Calculated properties

compound, space group, case, theory, remark, result
alpha-Al2O3, R-3c, "Li on Al's site, charge -2, no free-carrier scattering, 1e20 defects/cm³", PBEsol (partly with r²SCAN force constants) + T-matrix and Boltzmann transport, the same calculation in r2SCAN missed its lab check on dopants that give free carriers; the defect's scattering is probably a little low, mean phonon-defect scattering rate from the force-constant change alone (2 THz) 0.31 ns⁻¹; mean phonon-defect scattering rate from the force-constant change alone (3 THz) 1.6 ns⁻¹; mean phonon-defect scattering rate from the force-constant change alone (4 THz) 7.9 ns⁻¹; mean phonon-defect scattering rate from the force-constant change alone (6 THz) 110 ns⁻¹; mean phonon-defect scattering rate from the force-constant change alone (8 THz) 110 ns⁻¹; mean phonon-defect scattering rate from the force-constant change alone (12 THz) 150 ns⁻¹
indium gallium zinc oxide (ZnInGaO4), R3m, "B-for-Ga substitution, ordered model, charge +2, B relaxed off the site, no free-carrier scattering, 1e20 defects/cm³", HSE06 (partly with r²SCAN force constants) + T-matrix and Boltzmann transport, "the same calculation in r2SCAN missed its lab check on dopants that give free carriers; the defect's scattering is probably a little low; the real, disordered material conducts heat much less well", mean phonon-defect scattering rate from the force-constant change alone (0.5 THz) 0.11 ns⁻¹; mean phonon-defect scattering rate from the force-constant change alone (1 THz) 1.9 ns⁻¹; mean phonon-defect scattering rate from the force-constant change alone (1.5 THz) 12 ns⁻¹; mean phonon-defect scattering rate from the force-constant change alone (2 THz) 56 ns⁻¹; mean phonon-defect scattering rate from the force-constant change alone (3 THz) 95 ns⁻¹; mean phonon-defect scattering rate from the force-constant change alone (4 THz) 110 ns⁻¹
zinc blende Ge0.5Si0.5, -, "Fe interstitial defect, ordered model, neutral, 2 unpaired electrons, 1e20 defects/cm³", HSE06 (partly with r²SCAN force constants) + T-matrix and Boltzmann transport, "the same calculation in r2SCAN missed its lab check; leaves out scattering by the defect's spin or reorientation; from a small supercell, whose images affect the defect strongly; the real, disordered material conducts heat much less well", mean phonon-defect scattering rate from the force-constant change alone (0.5 THz) 0.0014 ns⁻¹; mean phonon-defect scattering rate from the force-constant change alone (1 THz) 0.025 ns⁻¹; mean phonon-defect scattering rate from the force-constant change alone (1.5 THz) 0.18 ns⁻¹; mean phonon-defect scattering rate from the force-constant change alone (2 THz) 1.2 ns⁻¹; mean phonon-defect scattering rate from the force-constant change alone (3 THz) 25 ns⁻¹; mean phonon-defect scattering rate from the force-constant change alone (4 THz) 24 ns⁻¹
zinc blende aluminum phosphide, F-43m, "Co-for-Al substitution, charge -1, 3 unpaired electrons, no free-carrier scattering, 1e20 defects/cm³", r²SCAN + T-matrix and Boltzmann transport, this method missed its lab check on dopants that give free carriers; the defect's scattering is probably a little low; leaves out scattering by the defect's spin or reorientation, mean phonon-defect scattering rate from the force-constant change alone (1 THz) 0.018 ns⁻¹; mean phonon-defect scattering rate from the force-constant change alone (1.5 THz) 0.099 ns⁻¹; mean phonon-defect scattering rate from the force-constant change alone (2 THz) 0.33 ns⁻¹; mean phonon-defect scattering rate from the force-constant change alone (3 THz) 1.8 ns⁻¹; mean phonon-defect scattering rate from the force-constant change alone (4 THz) 6.8 ns⁻¹; mean phonon-defect scattering rate from the force-constant change alone (6 THz) 15 ns⁻¹
monoclinic HfO2, P21/c, "interstitial Ni, charge +2, no free-carrier scattering, 1e20 defects/cm³", HSE06 (partly with r²SCAN force constants) + T-matrix and Boltzmann transport, the same calculation in r2SCAN missed its lab check on dopants that give free carriers; the defect's scattering is probably a little low; the host's anharmonic force constants fit less well than usual, mean phonon-defect scattering rate from the force-constant change alone (1.5 THz) 3.0 ns⁻¹; mean phonon-defect scattering rate from the force-constant change alone (2 THz) 7.8 ns⁻¹; mean phonon-defect scattering rate from the force-constant change alone (3 THz) 33 ns⁻¹; mean phonon-defect scattering rate from the force-constant change alone (4 THz) 65 ns⁻¹; mean phonon-defect scattering rate from the force-constant change alone (6 THz) 110 ns⁻¹; mean phonon-defect scattering rate from the force-constant change alone (8 THz) 95 ns⁻¹
gallium arsenide (GaAs), -, "Ge-for-As substitution, charge -1, no free-carrier scattering, 1e20 defects/cm³", HSE06 (partly with r²SCAN force constants) + T-matrix and Boltzmann transport, the same calculation in r2SCAN missed its lab check on dopants that give free carriers; the defect's scattering is probably a little low; the change in the bonds probably reaches beyond the atoms calculated, mean phonon-defect scattering rate from the force-constant change alone (0.5 THz) 0.0013 ns⁻¹; mean phonon-defect scattering rate from the force-constant change alone (1 THz) 0.027 ns⁻¹; mean phonon-defect scattering rate from the force-constant change alone (1.5 THz) 0.28 ns⁻¹; mean phonon-defect scattering rate from the force-constant change alone (2 THz) 4.8 ns⁻¹; mean phonon-defect scattering rate from the force-constant change alone (3 THz) 7.0 ns⁻¹; mean phonon-defect scattering rate from the force-constant change alone (4 THz) 0.25 ns⁻¹
C, Fd-3m, "interstitial Zn, charge -1, 1 unpaired electron, no free-carrier scattering, 1e20 defects/cm³", HSE06 (partly with r²SCAN force constants) + T-matrix and Boltzmann transport, "the same calculation in r2SCAN missed its lab check on dopants that give free carriers; leaves out scattering by the defect's spin or reorientation; from a small supercell, whose images affect the defect strongly", mean phonon-defect scattering rate from the force-constant change alone (4 THz) 0.36 ns⁻¹; mean phonon-defect scattering rate from the force-constant change alone (6 THz) 2.1 ns⁻¹; mean phonon-defect scattering rate from the force-constant change alone (8 THz) 11 ns⁻¹; mean phonon-defect scattering rate from the force-constant change alone (12 THz) 87 ns⁻¹; mean phonon-defect scattering rate from the force-constant change alone (16 THz) 170 ns⁻¹; mean phonon-defect scattering rate from the force-constant change alone (24 THz) 140 ns⁻¹
aluminum nitride (AlN), -, "As-for-Al substitution, charge +2, no free-carrier scattering, 1e20 defects/cm³", r²SCAN + T-matrix and Boltzmann transport, this method missed its lab check on dopants that give free carriers; the defect's scattering is probably a little low, mean phonon-defect scattering rate from the force-constant change alone (2 THz) 0.044 ns⁻¹; mean phonon-defect scattering rate from the force-constant change alone (3 THz) 0.28 ns⁻¹; mean phonon-defect scattering rate from the force-constant change alone (4 THz) 0.94 ns⁻¹; mean phonon-defect scattering rate from the force-constant change alone (6 THz) 6.2 ns⁻¹; mean phonon-defect scattering rate from the force-constant change alone (8 THz) 34 ns⁻¹; mean phonon-defect scattering rate from the force-constant change alone (12 THz) 40 ns⁻¹
α-gallium oxide, -, "As-for-O substitution, charge -1, no free-carrier scattering, 1e20 defects/cm³", HSE06 (partly with r²SCAN force constants) + T-matrix and Boltzmann transport, the same calculation in r2SCAN missed its lab check on dopants that give free carriers; the defect's scattering is probably a little low, mean phonon-defect scattering rate from the force-constant change alone (1.5 THz) 35 ns⁻¹; mean phonon-defect scattering rate from the force-constant change alone (2 THz) 180 ns⁻¹; mean phonon-defect scattering rate from the force-constant change alone (3 THz) 180 ns⁻¹; mean phonon-defect scattering rate from the force-constant change alone (4 THz) 140 ns⁻¹; mean phonon-defect scattering rate from the force-constant change alone (6 THz) 150 ns⁻¹; mean phonon-defect scattering rate from the force-constant change alone (8 THz) 190 ns⁻¹
aluminum arsenide (AlAs), -, "Sn-for-Al substitution, charge +1, no free-carrier scattering, 1e20 defects/cm³", PBEsol (partly with r²SCAN force constants) + T-matrix and Boltzmann transport, the same calculation in r2SCAN missed its lab check on dopants that give free carriers; the defect's scattering is probably a little low, mean phonon-defect scattering rate from the force-constant change alone (0.5 THz) 0.0012 ns⁻¹; mean phonon-defect scattering rate from the force-constant change alone (1 THz) 0.038 ns⁻¹; mean phonon-defect scattering rate from the force-constant change alone (1.5 THz) 0.29 ns⁻¹; mean phonon-defect scattering rate from the force-constant change alone (2 THz) 2.2 ns⁻¹; mean phonon-defect scattering rate from the force-constant change alone (3 THz) 16 ns⁻¹; mean phonon-defect scattering rate from the force-constant change alone (4 THz) 7.2 ns⁻¹
m-zirconia, -, "As-for-Zr substitution, charge -1, no free-carrier scattering, 1e20 defects/cm³", PBEsol (partly with r²SCAN force constants) + T-matrix and Boltzmann transport, the same calculation in r2SCAN missed its lab check on dopants that give free carriers; the defect's scattering is probably a little low; the host's anharmonic force constants fit less well than usual, mean phonon-defect scattering rate from the force-constant change alone (1.5 THz) 0.81 ns⁻¹; mean phonon-defect scattering rate from the force-constant change alone (2 THz) 3.0 ns⁻¹; mean phonon-defect scattering rate from the force-constant change alone (3 THz) 33 ns⁻¹; mean phonon-defect scattering rate from the force-constant change alone (4 THz) 76 ns⁻¹; mean phonon-defect scattering rate from the force-constant change alone (6 THz) 73 ns⁻¹; mean phonon-defect scattering rate from the force-constant change alone (8 THz) 97 ns⁻¹
gallium nitride (GaN), -, "Cu interstitial defect, charge +1, no free-carrier scattering, 1e20 defects/cm³", HSE06 (partly with r²SCAN force constants) + T-matrix and Boltzmann transport, the same calculation in r2SCAN missed its lab check on dopants that give free carriers; the defect's scattering is probably a little low, mean phonon-defect scattering rate from the force-constant change alone (1 THz) 0.029 ns⁻¹; mean phonon-defect scattering rate from the force-constant change alone (1.5 THz) 0.18 ns⁻¹; mean phonon-defect scattering rate from the force-constant change alone (2 THz) 0.71 ns⁻¹; mean phonon-defect scattering rate from the force-constant change alone (3 THz) 6.4 ns⁻¹; mean phonon-defect scattering rate from the force-constant change alone (4 THz) 52 ns⁻¹; mean phonon-defect scattering rate from the force-constant change alone (6 THz) 96 ns⁻¹
wurtzite ZnO, P63mc, "F on O's site, charge +1, no free-carrier scattering, 1e20 defects/cm³", r²SCAN + T-matrix and Boltzmann transport, this method missed its lab check on dopants that give free carriers; the defect's scattering is probably a little low; the longest shear waves are probably too slow, mean phonon-defect scattering rate from the force-constant change alone (0.5 THz) 0.0070 ns⁻¹; mean phonon-defect scattering rate from the force-constant change alone (1 THz) 0.11 ns⁻¹
magnesium oxide (MgO), -, "Sr-for-Mg substitution, neutral, 1e20 defects/cm³", PBEsol (partly with r²SCAN force constants) + T-matrix and Boltzmann transport, the same calculation in r2SCAN missed its lab check, mean phonon-defect scattering rate from the force-constant change alone (2 THz) 0.27 ns⁻¹; mean phonon-defect scattering rate from the force-constant change alone (3 THz) 1.4 ns⁻¹; mean phonon-defect scattering rate from the force-constant change alone (4 THz) 4.9 ns⁻¹; mean phonon-defect scattering rate from the force-constant change alone (6 THz) 37 ns⁻¹; mean phonon-defect scattering rate from the force-constant change alone (8 THz) 110 ns⁻¹; mean phonon-defect scattering rate from the force-constant change alone (12 THz) 180 ns⁻¹
indium phosphide (InP), -, "Si-for-P substitution, charge -1, no free-carrier scattering, 1e20 defects/cm³", HSE06 (partly with r²SCAN force constants) + T-matrix and Boltzmann transport, the same calculation in r2SCAN missed its lab check on dopants that give free carriers; the defect's scattering is probably a little low; the change in the bonds probably reaches beyond the atoms calculated, mean phonon-defect scattering rate from the force-constant change alone (0.5 THz) 0.0039 ns⁻¹; mean phonon-defect scattering rate from the force-constant change alone (1 THz) 0.091 ns⁻¹; mean phonon-defect scattering rate from the force-constant change alone (1.5 THz) 1.6 ns⁻¹; mean phonon-defect scattering rate from the force-constant change alone (2 THz) 18 ns⁻¹; mean phonon-defect scattering rate from the force-constant change alone (3 THz) 18 ns⁻¹
4H-SiC, P63mc, "Er on C's site, 4H polytype, quasi-cubic (k) C site, charge +3, Er relaxed off the site, like an interstitial beside a vacancy, no free-carrier scattering, 1e20 defects/cm³", PBEsol (partly with r²SCAN force constants) + T-matrix and Boltzmann transport, "the same calculation in r2SCAN missed its lab check on dopants that give free carriers; the defect's scattering is probably a little low; from a small supercell, whose images affect the defect strongly; sensitive to a small gap between the defect's levels", mean phonon-defect scattering rate from the force-constant change alone (2 THz) 0.79 ns⁻¹; mean phonon-defect scattering rate from the force-constant change alone (3 THz) 5.8 ns⁻¹; mean phonon-defect scattering rate from the force-constant change alone (4 THz) 110 ns⁻¹; mean phonon-defect scattering rate from the force-constant change alone (6 THz) 180 ns⁻¹; mean phonon-defect scattering rate from the force-constant change alone (8 THz) 230 ns⁻¹; mean phonon-defect scattering rate from the force-constant change alone (12 THz) 240 ns⁻¹
gallium phosphide (GaP), -, "Sb-for-Ga substitution, neutral, 1e20 defects/cm³", r²SCAN + T-matrix and Boltzmann transport, this method missed its lab check; its structure depends on the supercell's size, mean phonon-defect scattering rate from the force-constant change alone (0.5 THz) 0.24 ns⁻¹; mean phonon-defect scattering rate from the force-constant change alone (1 THz) 10 ns⁻¹; mean phonon-defect scattering rate from the force-constant change alone (1.5 THz) 140 ns⁻¹; mean phonon-defect scattering rate from the force-constant change alone (2 THz) 190 ns⁻¹; mean phonon-defect scattering rate from the force-constant change alone (3 THz) 75 ns⁻¹
zinc blende boron phosphide, F-43m, "Be-for-B substitution, charge -1, no free-carrier scattering, 1e20 defects/cm³", r²SCAN + T-matrix and Boltzmann transport, this method missed its lab check on dopants that give free carriers, mean phonon-defect scattering rate from the force-constant change alone (1.5 THz) 0.014 ns⁻¹; mean phonon-defect scattering rate from the force-constant change alone (2 THz) 0.044 ns⁻¹; mean phonon-defect scattering rate from the force-constant change alone (3 THz) 0.23 ns⁻¹; mean phonon-defect scattering rate from the force-constant change alone (4 THz) 0.83 ns⁻¹; mean phonon-defect scattering rate from the force-constant change alone (6 THz) 7.8 ns⁻¹; mean phonon-defect scattering rate from the force-constant change alone (8 THz) 48 ns⁻¹
diamond-cubic Ge, Fd-3m, "Ca on Ge's site, charge -2, Ca relaxed off the site, like an interstitial beside a vacancy, no free-carrier scattering, 1e20 defects/cm³", PBEsol (partly with r²SCAN force constants) + T-matrix and Boltzmann transport, "the same calculation in r2SCAN missed its lab check on dopants that give free carriers; from a small supercell, whose images affect the defect strongly; the host's gap nearly or wholly closes in this functional; rough, as an atom is too loosely held to be harmonic; sensitive to a small gap between the defect's levels", mean phonon-defect scattering rate from the force-constant change alone (0.5 THz) 0.43 ns⁻¹; mean phonon-defect scattering rate from the force-constant change alone (1 THz) 93 ns⁻¹; mean phonon-defect scattering rate from the force-constant change alone (1.5 THz) 110 ns⁻¹; mean phonon-defect scattering rate from the force-constant change alone (2 THz) 120 ns⁻¹; mean phonon-defect scattering rate from the force-constant change alone (3 THz) 100 ns⁻¹; mean phonon-defect scattering rate from the force-constant change alone (4 THz) 150 ns⁻¹
BN, F-43m, "interstitial Ni, charge +2, 2 unpaired electrons, no free-carrier scattering, 1e20 defects/cm³", PBEsol (partly with r²SCAN force constants) + T-matrix and Boltzmann transport, "the same calculation in r2SCAN missed its lab check on dopants that give free carriers; the defect's scattering is probably a little low; leaves out scattering by the defect's spin or reorientation; rough, as a distortion around the defect is nearly unstable", mean phonon-defect scattering rate from the force-constant change alone (3 THz) 1.8 ns⁻¹; mean phonon-defect scattering rate from the force-constant change alone (4 THz) 6.9 ns⁻¹; mean phonon-defect scattering rate from the force-constant change alone (6 THz) 59 ns⁻¹; mean phonon-defect scattering rate from the force-constant change alone (8 THz) 280 ns⁻¹; mean phonon-defect scattering rate from the force-constant change alone (12 THz) 210 ns⁻¹; mean phonon-defect scattering rate from the force-constant change alone (16 THz) 190 ns⁻¹
c-indium oxide, -, "C-for-O substitution, charge -1, 1 unpaired electron, no free-carrier scattering, 1e20 defects/cm³", r²SCAN + T-matrix and Boltzmann transport, this method missed its lab check on dopants that give free carriers; the defect's scattering is probably a little low; leaves out scattering by the defect's spin or reorientation; the change in the bonds probably reaches beyond the atoms calculated, mean phonon-defect scattering rate from the force-constant change alone (0.5 THz) 0.029 ns⁻¹; mean phonon-defect scattering rate from the force-constant change alone (1 THz) 0.47 ns⁻¹; mean phonon-defect scattering rate from the force-constant change alone (1.5 THz) 2.7 ns⁻¹; mean phonon-defect scattering rate from the force-constant change alone (2 THz) 10 ns⁻¹; mean phonon-defect scattering rate from the force-constant change alone (3 THz) 39 ns⁻¹; mean phonon-defect scattering rate from the force-constant change alone (4 THz) 41 ns⁻¹
β-silicon nitride, P63/m, "Ge-for-Si substitution, neutral, 1e20 defects/cm³", PBEsol (partly with r²SCAN force constants) + T-matrix and Boltzmann transport, the same calculation in r2SCAN missed its lab check; this method makes the pure crystal's conductivity far too high, mean phonon-defect scattering rate from the force-constant change alone (2 THz) 0.078 ns⁻¹; mean phonon-defect scattering rate from the force-constant change alone (3 THz) 0.88 ns⁻¹; mean phonon-defect scattering rate from the force-constant change alone (4 THz) 1.3 ns⁻¹; mean phonon-defect scattering rate from the force-constant change alone (6 THz) 8.6 ns⁻¹; mean phonon-defect scattering rate from the force-constant change alone (8 THz) 32 ns⁻¹; mean phonon-defect scattering rate from the force-constant change alone (12 THz) 41 ns⁻¹
diamond cubic Si, Fd-3m, "S on Si's site, charge +1, 1 unpaired electron, no free-carrier scattering, 1e20 defects/cm³", PBEsol (partly with r²SCAN force constants) + T-matrix and Boltzmann transport, "the same calculation in r2SCAN missed its lab check on dopants that give free carriers; leaves out scattering by the defect's spin or reorientation; from a small supercell, whose images affect the defect strongly", mean phonon-defect scattering rate from the force-constant change alone (1 THz) 0.37 ns⁻¹; mean phonon-defect scattering rate from the force-constant change alone (1.5 THz) 2.2 ns⁻¹; mean phonon-defect scattering rate from the force-constant change alone (2 THz) 9.8 ns⁻¹; mean phonon-defect scattering rate from the force-constant change alone (3 THz) 130 ns⁻¹; mean phonon-defect scattering rate from the force-constant change alone (4 THz) 79 ns⁻¹; mean phonon-defect scattering rate from the force-constant change alone (6 THz) 69 ns⁻¹
cubic BAs, F-43m, "Ni on B's site, charge -1, 2 unpaired electrons, no free-carrier scattering, 1e20 defects/cm³", r²SCAN + T-matrix and Boltzmann transport, this method missed its lab check on dopants that give free carriers; leaves out scattering by the defect's spin or reorientation, mean phonon-defect scattering rate from the force-constant change alone (1.5 THz) 41 ns⁻¹; mean phonon-defect scattering rate from the force-constant change alone (2 THz) 580 ns⁻¹; mean phonon-defect scattering rate from the force-constant change alone (3 THz) 82 ns⁻¹; mean phonon-defect scattering rate from the force-constant change alone (4 THz) 63 ns⁻¹; mean phonon-defect scattering rate from the force-constant change alone (6 THz) 66 ns⁻¹; mean phonon-defect scattering rate from the force-constant change alone (8 THz) 56 ns⁻¹